At the r2SCAN+rVV10 level, the reaction OH* + EtOH → OEt* + H2O (surface group's replacement) on hydroxylated wurtzite ZnO(0001) with 5.6 bridging OH/nm² (periodic surface cell, 1.08 nm²) (remark: the polar slab has an unscreened field; the saddle covers only a later part of the step) shows a Zn-O distance at the transition state (a bond that the reaction forms) of 2.07 Å, a H-O distance at the transition state (a bond that the reaction forms, shorter of two) of 0.96 Å, a H-O distance at the transition state (a bond that the reaction forms, longer of two) of 1.04 Å, a O-H distance at the transition state (a bond that the reaction breaks, shorter of two) of 1.51 Å, a O-H distance at the transition state (a bond that the reaction breaks, longer of two) of 2.30 Å and a Zn-O distance at the transition state (a bond that the reaction breaks, shortest of 3) of 2.00 Å. According to r2SCAN+rVV10 on r2SCAN geometries, cleavage along the (11-20) plane of hexagonal MoP (space group P-6m2, no. 187) (structure type WC, layer spacing d = 1.62 Å at the cleavage plane, two Mo–P-terminated surfaces) (remark: not checked against measurements; r2SCAN probably overstates the clean faces' magnetism; may depend on the slab's thickness) has a relaxed work of separation (both faces together, in the 1×1 cell) of 5.71 J/m². At the r2SCAN ΔSCF on r2SCAN+rVV10 geometries level, a surface Hf atom (bonded to 6 O; 0.9 Å below the adsorbate-free surface's top heavy atom) beside intact adsorbed BCl3 on clean (001) face of HfO2 in the monoclinic phase (surface coverage 0.95 nm⁻²) (remark: its lab check passed, but had no case like this; the surface is metastable, as it has a lower form; at best metastable, as a reacted form is lower; a bond of the surface opens; less sure for a transition metal in a compound) shows a core-level Hf 4f7/2 binding-energy shift (relative to the substrate's own line) of -0.02 eV, an initial-state part of the Hf 4f7/2 shift (relative to the substrate's own line) of -0.16 eV and a final-state (screening) part of the Hf 4f7/2 shift (relative to the substrate's own line) of 0.14 eV. According to PBEsol on r2SCAN geometries, gold diffusing by the vacancy mechanism in hexagonal Ti2AlC (space group P6_3/mmc, no. 194) (replacing aluminum, with an aluminum-site vacancy as its partner) (remark: the same calculation in r2SCAN missed its lab check) has an activation energy of diffusion at a fixed vacancy concentration of 0.73 eV. At the r²SCAN level, 4H-SiC (space group P6₃mc) with 1.56% of the Si atoms replaced by In (7.6×10²⁰ cm⁻³) (neutral dopant superlattice, h site with 4 C nearest neighbors, lattice fixed at the undoped r2SCAN value, 3m site) (remark: not checked against measurements; another form is close in energy, and other methods may prefer it) shows a mean linear lattice strain if the cell were freed of 0.264 %, a lattice strain along c if the cell were freed of 0.323 %, a lattice strain perpendicular to c if the cell were freed of 0.234 %, a linear lattice strain per dopant density of 3.49 Å³ and a calculated change in the band gap from the dopants' lattice strain alone of -0.004 eV. At the r²SCAN level, the 36 Zn atoms in amorphous gallium-zinc oxide (1:1 Ga:Zn) (quenched, defect-free, sample ID 6) (remark: not checked against measurements; a learned potential made the glass) shows a standard deviation over atoms of the initial-state Zn 1s shift of 0.25 eV, a lowest initial-state Zn 1s binding-energy shift (relative to their mean) of -0.42 eV and a highest initial-state Zn 1s binding-energy shift (relative to their mean) of 0.81 eV. According to r²SCAN, the point defect C(i) in tetragonal ZrSiO4 (space group I4_1/amd, no. 141) (remark: the spin is unsure; a lower state may be missing) has a unpaired electrons (charge +4) of 0.0, a unpaired electrons (charge +2) of 0.0, a unpaired electrons (charge 0) of 0.0, a unpaired electrons (charge -1) of 1, a unpaired electrons (charge -2) of 0.0 and a local moment on the C atom (charge -1, in its PAW sphere) of 0.28 μB. According to harmonic transition-state theory on RPBE//rev-vdW-DF2, the reaction SiH3CH2CHCH2* → CH2CHCH2* + SiH3* on Co/Si-terminated CoSi2(110) (remark: the path may rise further; it probably has a faster way to split; only an estimate, as no saddle converged) has a log10 of the forward rate constant in s⁻¹ (200 °C) of -1.4, a log10 of the forward rate constant in s⁻¹ (300 °C) of 1.0, a log10 of the forward rate constant in s⁻¹ (400 °C) of 2.6, a log10 of the backward rate constant in s⁻¹ (300 °C, per site at unit coverages) of -0.4 and a log10 of the reaction probability per collision from the gas (300 °C) of -13.1. According to a collision-limit estimate on ωB97M-V//PBE0-D3(BJ), the gas-phase reaction Sc(iPr)3 → Sc(iPr)2 + iPr (remark: not checked against measurements) has a log10 of an upper bound on the high-pressure rate constant in s⁻¹ (400 °C) of -1.3. According to optB86b-vdW on r2SCAN geometries, the point defect Li(i) in cubic NbC (space group Fm-3m, no. 225) (remark: not checked against measurements) has a solution energy (against bulk Li) of 3.82 eV. According to harmonic transition-state theory on RPBE//rev-vdW-DF2, the reaction CH3OH* → CH3* + OH* on Ru(0001) precovered with 2.0 CH2CHCHCH2 per nm² (1.02 nm² cell) (remark: a structure isn't fully relaxed; a lower path, on which other bonds change too, may exist) has a log10 of the backward rate constant in s⁻¹ (300 °C, per site at unit coverages) of 0.9 and a log10 of the reaction probability per collision from the gas (300 °C, if the layer doesn't block it) of -12.7. At the RPBE//rev-vdW-DF2 level, the reaction CH2CHCHC* → CHCHCHC* + H* on Pt(111) (remark: not checked against measurements) shows a reaction energy (each species adsorbed separately) of 0.19 eV. At the HSE06 on r2SCAN geometries level, a Zn atom (bonded to 4 O; 3.94 Å from the defect) at an O vacancy (charge 0; the missing O was bonded to 2 Ga and 1 Zn; nearest metals Ga at 1.4 Å, Zn at 1.7 Å, Ga at 1.8 Å, Zn at 3.3 Å and Ga at 3.5 Å) in amorphous gallium-zinc oxide (2:1 Ga:Zn) (remark: such values missed their lab check; a learned potential made the glass) shows a quadrupole coupling C_Q of ⁶⁷Zn of 19.9 MHz. According to HSE, Cl on C's site next to interstitial F in 4H-SiC (space group P63mc) (4H polytype, charge +1, spin 1/2, on the hexagonal site of C, about C1 symmetry, nucleus: Si with 3 C at 1.83 to 1.84 Å, 1 Cl at 2.55 Å and 1 Si at 2.63 Å, with the most spin) (remark: the isotropic part lacks core polarization) has a principal ²⁹Si hyperfine value (smallest in size) of -56.6 MHz, a principal ²⁹Si hyperfine value (middle in size) of -56.7 MHz and a principal ²⁹Si hyperfine value (largest in size) of -194 MHz. At the r²SCAN level, O(i)-Ga(Al) in corundum (Al2O3) (energetically preferred configuration in each charge state) (remark: not checked against measurements) shows a relaxation volume (charge 0) of 10.7 Å³, a slope of the formation energy with tensile biaxial strain in the (001) plane (charge 0) of -315 meV/%, a slope of the formation energy with tensile strain under uniaxial stress along [100] (charge 0, minimum over orientations) of -144 meV/% and a slope of the formation energy with tensile strain under uniaxial stress along [100] (charge 0, maximum over orientations) of -71 meV/%. According to optB88-vdW on rev-vdW-DF2 geometries, an ordered monolayer of the carboxylic acid C5H10O2 (R-COOH → RCOO* + H*, R = butyl, H* on a surface anion) on bare (10-10)-oriented GaN surface (2.43 × 10¹⁴ molecules/cm², 2 per cell) (remark: this kind of calculation missed its lab check; such changes were mostly too negative) has a change in work function on coating (the step in the vacuum level, with no band bending) of -1.36 eV. According to G0W0@ωB97X-D3(BJ)//ωB97X-D3(BJ), gaseous YEtCl2 (name: dichloro(ethyl)yttrium) (remark: not checked against measurements) has a binding energy of occupied level 13 (counted from the highest, with levels of like energy grouped) of 33.1 eV. At the harmonic transition-state theory on optB88-vdW//rev-vdW-DF2 level, the reaction ZrCp2* + H* → Zr(Cp)* + CpH* on Al-terminated D023-ZrAl3(110) (remark: the same calculation in rev-vdW-DF2 missed its lab check on barriers; the path may rise further; only an estimate, as no saddle converged) shows a log10 of the forward rate constant in s⁻¹ (200 °C, per site at unit coverages) of -0.8, a log10 of the forward rate constant in s⁻¹ (300 °C, per site at unit coverages) of 1.5, a log10 of the forward rate constant in s⁻¹ (400 °C, per site at unit coverages) of 3.2 and a log10 of the backward rate constant in s⁻¹ (300 °C, per site at unit coverages) of 0.3. At the r2SCAN-D4//ωB97X-D3(BJ) level, the gas-phase DEA channel BH2(NiPr2) + e⁻ → BH2⁻ + NiPr2 (remark: not checked against measurements; a ground state's spin is unsure) shows a thermochemical threshold energy at 0 K of 4.74 eV. According to rev-vdW-DF2 with HSE06 band edges, the point defect Cr(Sb) in monoclinic BiSbTe3 (space group P2/m, no. 10) (ordered compound, μi set to the pure elements) (remark: an unsure finite-size correction; not checked against measurements) has a formation energy with Fermi level in mid gap of 0.22 eV and a most stable charge with Fermi level in mid gap of 0.00 e. According to RPBE on r2SCAN geometries, Sn on Zr's site in amorphous Ru50Zr50 (mean over sites) (remark: not checked against measurements; a learned potential made the glass; only 1 site gave a value) has a substitution energy (against bulk Sn and bulk Zr) of 0.63 eV. According to rev-vdW-DF2, the reaction CH3CH2OH* + O* → CH3CH2O* + OH* on Mo(110) precovered with 10.7 O per nm² (cell cross-section 1.12 nm^2) (remark: not checked against measurements; the layer has a lower arrangement that the search missed) has a reaction energy (each species adsorbed separately) of -0.68 eV. According to HISS, vanadium replacing yttrium in cubic Y2O3 (on Y bonded to 6 O at 2.28 Å on average, magnetization 1 μB per cell at charge +3 and 0 μB per cell at charge +2) (remark: the host itself traps this carrier about as well; this method missed its lab check) has a transition level above valence band (+3/+2) of 0.82 eV and a transition level below conduction band (+3/+2) of 5.60 eV. According to r²SCAN, an O atom (bonded to 2 Ga and 1 Zn; 3.37 Å from the defect) at an O vacancy holding one H (charge -1; as H on metal; the missing O was bonded to 1 In, 2 Ga and 1 Zn; nearest metals Ga at 1.8 Å, In at 1.9 Å, Ga at 2.3 Å, Zn at 2.3 Å and Ga at 3.5 Å) in amorphous 3:2:1 indium-gallium-zinc oxide (remark: such values missed their lab check; a learned potential made the glass; metals trap two of the electrons, and in HSE06 such forms are almost never as stable as charge +1) has a quadrupole coupling C_Q of ¹⁷O of 4.55 MHz and a field-gradient asymmetry η of 0.57.